First-principles data

Task: estimate the HSE06 ΔSCF on r2SCAN+rVV10 geometries result for a surface Zr atom (bonded to 7 O, and to F of the adsorbate; 1.7 Å below the adsorbate-free surface's top heavy atom) beside intact adsorbed BF3 on hydroxylated (-111) face of monoclinic-phase ZrO2 bearing 4.5 bridging OH groups per square nanometer (at a coverage of 0.75/nm²) (remark: its lab check passed, but had no case like this; its calibration, in a metal, may not carry over; a bond of the surface opens; less sure for a transition metal in a compound).
Answer: Zr 3d5/2 core-level binding energy (CLBE, from the surface's pre-adsorption vacuum level, aligned to one measured peak) 186.47 eV